Crystal & Space group & Method & Remark & Energy of mixing from Sn2CdS3 and Sn2CdTe3 in the I4/mmm structure [meV/atom] \\
\hline
ordered Sn2CdTe1.5S1.5 & Amm2, #38 & LDA & doubtful: the cell and its end members may not have kept one structure & 69.18 \\